Computed values

| formula | symmetry | system | theory | remark | computed electronic band gap [eV] | measured |
|---|---|---|---|---|---|---|
| O3-NaCrO₂ | - | - | r²SCAN | not the ground state | 2.44 | - |
| MoSe₂ | - | 2D form, on the lattice of MoS2 | HSE06@PBE | - | 1.83 | - |
| ZrSi₂N₄ | No. 9 | - | HSE06@PBE | - | 3.08 | - |
| HfZr₃O₈ | No. 121 | - | GGA-PBE | - | 4.13 | - |
| Sr₂ZrSnO₆ | No. 123 | at 6 GPa | GGA-PBE | - | 3.48 | - |
| InAlN2 | P3m1 | +2% uniaxial strain along [0001] | GW (G0W0@PBE) | - | 1.52 | Al0.5In0.5N (alloy, wurtzite, P63mc): optical gap = 2.56 eV (film, sputtered on sapphire, degenerate n-type 10^20-10^21 cm-3, Burstein-Moss shifted) |
| Sr₂ZrTiO₆ | No. 25 | - | GGA-PBE | - | 2.44 | - |
| zinc-blende InP | No. 216 | - | GW (G0W0@PBE) | - | 0.89 | band gap = 1.35 eV (sphalerite, at Γ) |
| HgTe | F-43m | on the lattice of CdTe | SCAN | - | 0.00 | unstrained HgTe (zincblende, F-43m): band gap = 0.0 eV (298 K, zero-gap, direct) |
| LuGaYN₃ | No. 44 | - | r²SCAN | - | 1.63 | - |
| SrV₂C₂ | No. 99 | no spin | GGA-PBE | - | 0.00 | - |
| Sc₂YInO₆ | No. 146 | - | HSE03 | - | 5.04 | - |
| SrMgCuBi₂ | No. 156 | - | LAK | - | 0.00 | - |
| In₃GaS₆ | No. 146 | +1.5% uniaxial strain along [11-20], other dimensions held | HSE06@PBE | doubtful: the step to a band edge, which was taken from another method's bands, may not hold here | 0.89 | - |
| HfO2 | P42/nmc | - | GW (G0W0@PBE) | - | 6.09 | HfO2 (phase not stated): band gap = 6.0 eV (gate oxide) |
| YB₃O₆ | No. 72 | +2.4% biaxial strain in the (100) plane, other dimensions held | r²SCAN+SOC | - | 5.41 | - |
| Al₂CTe | No. 160 | - | rev-vdW-DF2 | doubtful: the gap is so narrow that the bands may be crossed or inverted | 0.14 | - |
| Ge₃SiC₂ | No. 156 | at 3 GPa | GGA-PBE | - | 0.00 | - |
| In₂GaPSb₂ | No. 119 | -1% uniaxial strain along [001] | GGA-PBEsol | - | 0.00 | - |
| Ba₂TiPbO₆ | No. 123 | at 16 GPa | rev-vdW-DF2 | - | 1.26 | - |
| CuAu₂TeS₃I | No. 8 | - | PBE0 | - | 1.74 | - |
| Bi-IV | - | - | PW91 | - | 0.00 | Bi (phase not stated): band gap = 0.8 eV (monolayer, planar honeycomb bonded to SiC(0001), topologically nontrivial gap) |
| SnSi₂CGe₂ | No. 44 | +0.8% uniaxial strain along [010] | MS2 | - | 0.22 | - |
| Ge2InGaTe5 | P3m1 | at 3 GPa | r²SCAN+rVV10 | - | 0.00 | - |